Computed values

HSE06 ΔSCF on r2SCAN+rVV10 geometries predicts that a surface Al atom (bonded to 5 O, and to O of the adsorbate; 0.2 Å below the adsorbate-free surface's top heavy atom) beside intact adsorbed EtOH on bare α-Al2O3(1-102) (coverage 0.82 per nm²) has a ΔEB(Al 2p3/2) relative to the substrate line of 0.16 eV. B3LYP-D4/C-PCM predicts that the transition state in the aqueous oxidation of the Ge-Ge bond of Ge(GeH3)(OH)2-GeH3 (a cluster model of germanium) by Br2 (3 further explicit waters, etchant at 1 mol/L, one-step oxidation; at this point: 2 Ge-Br bonds form, Ge-Ge breaks and Br-Br breaks) has a Ge–Ge(leaving group) distance of 2.639 Å, an imaginary-mode frequency νi (magnitude) of 121 1/cm, a bond-forming Ge–Br distance of 3.033 Å and an attack angle relative to the bond to the leaving group of 63 °. r2SCAN+rVV10 predicts that initially bare GaAs(110), after adsorbing 2.2 O per nm² (1.35 nm² cell) (remark: a rebuilt layer, which a real surface needn't reach; from a provisional projection) has a mean O-Ga ICOHP (added O bonded to 1 As and 1 Ga, with at least one of those over 0.6 Å above it) of -6.11 eV, a mean O-Ga bond order ICOBI (added O bonded to 1 As and 1 Ga, with at least one of those over 0.6 Å above it) of 0.65, a mean O-As ICOHP (added O bonded to 1 As and 1 Ga, with at least one of those over 0.6 Å above it) of -8.58 eV and a mean O-As bond order ICOBI (added O bonded to 1 As and 1 Ga, with at least one of those over 0.6 Å above it) of 1.04. r2SCAN+rVV10 gives Rh(111) slab, initially bare, with Br surface coverage of 12.1 atoms per square nanometre (simulation cell with a 0.75 nm² cross-section parallel to the surface) (remark: a rebuilt layer, which a real surface needn't reach; r2SCAN+rVV10's magnetism here may be an artefact) a q_Rh from Bader analysis before modification, averaged over surface Rh that will bond to 1 added Br of -0.05 e, an average Bader charge on surface Rh atoms with 1 added Br, after surface modification of 0.12 e, a dbb(Rh–Rh), mean over intact back bonds, before modification, surface Rh bonded to 1 added Br of 2.668 Å and a mean Rh–Rh back-bond length after modification, intact back bonds of surface Rh bonded to 1 added Br of 2.667 Å. r2SCAN meta-GGA gives InAlP₂ in the P-4m2 structure with 6.25% substitution of In by Be (6.8×10²⁰ cm⁻³) (ordered alloy phase, periodic dopants in the neutral charge state, undoped r2SCAN lattice vectors, spin-orbit effects omitted) (remark: the same calculation in HSE06 missed its lab check) an optical effective mass of holes m*_opt of 0.668 mₑ and a bare free-carrier plasmon energy of 1.19 eV. r2SCAN+rVV10 gives a neutral Al atom on Si's site in clean Si(001)-(2×1) surface, εxx = εyy = +3.0% (cell cross-section 2.51 nm² parallel to the surface) (remark: a bare dimer is flat rather than buckled in some state; includes a rearrangement of the surface; on this stretched face a flat dimer may be lower; the reference has a trapped carrier, so it depends on that one's depth) a mean nearest-neighbour Al–host distance in the fourth atomic layer, below a dimer row of 2.69 Å. r2SCAN meta-GGA predicts that a Ptᵢ center in wurtzite zinc(II) oxide (space group P6₃mc) has a dNN(Pt–O) at q = +1 of 1.93 Å and a dNN(Pt–O) at q = 0 of 2.02 Å. LAK on r2SCAN geometries gives an H on metal at an O vacancy holding two H (charge +2) in amorphous In-Ga-Zn-O (In:Ga:Zn = 2:1:2) (remark: such values missed their lab check, which had only other elements; a learned potential made the glass; some sites aren't minima in HSE06; some sites include a lasting rearrangement of the glass) a ²H quadrupole coupling e²qQ/h (C_Q), average magnitude over 7 sites of 0.057 MHz, a ²H quadrupole coupling e²qQ/h (C_Q), smallest magnitude among 7 sites of 0.031 MHz, a largest absolute ²H quadrupole coupling constant C_Q among 7 sites of 0.078 MHz and a 1σ spread in the magnitude of C_Q(²H) across 7 sites of 0.018 MHz. DD-PBE0 gives O vacancy in amorphous In–Sn–O with a cation ratio In:Sn of 1:1 (averaged over sites) (remark: a learned potential made the glass; leaves out levels buried in the valence band, so may be too shallow; some of its traps are shallow in r2SCAN, and may ionise in a larger cell) an occupied defect-state KS energy minus CBM energy, charge 0 of -1.63 eV. r2SCAN+rVV10//rev-vdW-DF2 gives the reaction CH3OH* → CH3O* + H* on Mo/Si-terminated tetragonal MoSi2(110) (remark: the same calculation in rev-vdW-DF2 missed its lab check) an activation energy from the adsorbed reactant of 1.05 eV and a transition-state energy referenced to the vapour-phase reactant of 0.10 eV. r2SCAN-D4/SMD//B3LYP-D4 predicts that the aqueous cleavage of the Ge-Si bond of Ge(SiH3)(OH)2-SiH3 (a cluster model of SiGe) by water (1 further explicit water, in pure water, direct path with no adduct) (remark: this method missed its lab check; ωB97M-V's barriers for Ge and SiGe are far above those from measured etch rates) has a largest free energy barrier at 25 °C measured from the reactants or any preceding minimum of 158.7 kJ/mol and a log10 of the Eyring rate constant per bond (s⁻¹) in pure water at 25 °C of -15.0. PBE0-D3(BJ)//ωB97X-D3(BJ) gives the product complex of the gas-phase reaction MoOCl4 + Si(OH)3(Si(OH)3) → MoO(Si(OH)3)Cl3 + SiCl(OH)3 (singlet; second reactant: a molecular model of an oxygen vacancy, which is an Si-Si bond; surface modeled: silica) (remark: not checked against measurements) an enthalpy relative to the separated reactants at 298 K of -145.5 kJ/mol.